Simulation summary

oxygen on the arsenic site near the Al2O3/In0.5Ga0.5As(001) interface (As-terminated In0.5Ga0.5As), top interface Al2O3/In0.5Ga0.5As(001) with As termination, no. 1, 4.4 Å on the In0.5Ga0.5As side | HISS (remark: one site in one model; a metastable level in HSE06; includes a wider rearrangement of the stack; the same calculation in HSE06 missed its lab check) | 0/-1 trap level above the In0.5Ga0.5As valence band edge: 0.40 eV